transition-state theory on rev-vdW-DF2//r2SCAN+rVV10 run on amorphous Al2O3 with 7.2 OH per nm², reaction [C2H3O2]* + Mo(cht)(CO)3 → [C2H3O2]Mo(cht)(CO)2* + CO (Mo(cht)(CO)3 = tricarbonyl(cycloheptatriene)molybdenum) at a full inhibitor layer of acetic acid (bound by AcOH + OH* → C2H3O2* + H2O; 5.4 per nm²), less one molecule per cell,, 1.11 nm² cell, gas at 10 Pa (remark: not checked against measurements; one patch of a glass that a learned potential made; the reference layer relaxed to a lower form; the slab has a lower form; with estimated vibrations) finished: Arrhenius activation energy of desorption of the gaseous product (250 °C) = 0.15 eV, log10 of the rate constant of desorption of the gaseous product in s⁻¹ (250 °C) = 12.9